DFT results

At the HSE06 level, substitutional N on an O site near the amorphous Al2O3/amorphous InGaZnO4 interface (0.2 Å into the amorphous InGaZnO4 from interface 1) (remark: one site in one model; one charge is only metastable; the glass itself may hold the carrier; includes a wider rearrangement of the stack; its depth differs with its charge; this method missed its lab check) shows an ε(+4/+3) − E_VBM, a-InGaZnO4 of 3.24 eV.

According to r2SCAN, oxygen vacancy with incorporated nitrogen near the interface of amorphous SiO2 on amorphous InGaZnO4, model 2 (6.6 Å into the amorphous InGaZnO4 from interface 1) (remark: one site in one model; the glass itself may hold the carrier; the passivant doesn't stay bonded at the defect; the defect moves or rebonds away from this site; includes a wider rearrangement of the stack; an unsure charge correction; the same calculation in HSE06 missed its lab check) has an ε(+5/+4) − E_VBM, a-InGaZnO4 of 0.06 eV.